First-principles data

We ran PBE+D3(BJ) on a sheet of MoSTe [P63mc] (1 layer) (remark: doubtful) and found that its ionization energy is 4.43 eV.